compound & symmetry & functional & result & lab value \\
\hline
Ce₂Co₅B₂ & No. 166 & PBE & magnetic moment 0.00 μB/atom & - \\
BiTaO₄ (bismuth orthotantalate) & No. 36 & r2SCANh & calculated band gap 4.02 eV & BiTaO4 (phase not stated): band gap 2.7 eV \\
Rb2Pt2Pb & Ibam & r2SCAN & formation energy 0.01 eV/atom & - \\
K₂NiVF₆ & No. 123 & r2SCAN+U+rVV10 fit to orders, mean field & mean-field Néel temperature by the fit to orders 184 K & - \\
NaCuPdO₂ & No. 74 & HSE06 & calculated band gap 2.31 eV & - \\
KTbSe₂ & No. 166 & PBE & volume 29.8 Å³/atom & - \\
HfNiB & No. 216 & PBE & density 10.33 g/cm³; energy above competing phases 433 meV/atom; cohesive energy 6.13 eV/atom; states at Fermi level 0.85 per eV per atom & - \\
Li₃BaMg & No. 8 & r2SCAN & formation energy -0.01 eV/atom & - \\